First-principles data

Calculations on W2Co2CS [Pmn21] (+3% uniaxial strain along [010], other dimensions held) with DFT-PBE yield an average nearest-neighbor distance of 2.048 Å, a minimum first-shell distance around Co of 1.912 Å and a longest Co–neighbour distance in the first coordination sphere of 2.094 Å.
With DFT-PBEsol, we obtain for AlGaLa2Ni8 [P-6m2, hexagonal] (under +2.25% shear between [1-100] and [0001]) an average nearest-neighbor distance of 2.482 Å, a minimum first-shell distance around Ga of 2.404 Å and a longest Ga–neighbour distance in the first coordination sphere of 2.465 Å.